Calculated properties

amorphous InGaZnO4 quenched at 3 K/ps, H atom (of a hydroxyl; nearest O at 0.990 and 1.84 Å; its O has Zn at 2.02 Å (which has 4 O), In at 2.17 Å (5 O), In at 2.32 Å (5 O)) at interstitial H (charge -1; as a hydroxyl; nearest metals In at 2.5 Å, Zn at 2.6 Å, In at 2.6 Å, Ga at 2.8 Å and Zn at 2.8 Å)
functional: LAK on r2SCAN geometries
remark: such values missed their lab check, which had only other elements; a learned potential made the glass; it may ionize in a larger cell; metals trap two of the electrons, and in HSE06 such forms are almost never as stable as charge +1
NQCC C_Q for ²H: 0.219 MHz
quadrupole asymmetry parameter η: 0.05